Calculated properties

compound & case & theory & remark & initial-state oxygen 1s core-electron binding energy minus its mean value in the film without defects [eV] & change in the atom's initial-state O 1s binding energy on introducing the defect [eV] \\
\hline
a-InGaZnO4 model prepared by cooling at 3 K/ps & O atom (of a hydroxyl; neighbours Zn at 2.07 Å (which has 4 O), In at 2.22 Å (6 O), In at 2.29 Å (6 O); H at 0.975 Å; 0.97 Å from the defect) at interstitial H (charge -1; as a hydroxyl; nearest metals Zn at 2.3 Å, Zn at 2.5 Å, In at 2.6 Å, In at 2.6 Å and Ga at 3.0 Å) & r²SCAN & not checked against measurements; a learned potential made the glass; it may ionize in a larger cell; metals trap two of the electrons, and in HSE06 such forms are almost never as stable as charge +1; without the cell's charged background, about 0.2 eV higher per unit of positive charge; with the core hole its sign may differ & 1.36 & 1.61 \\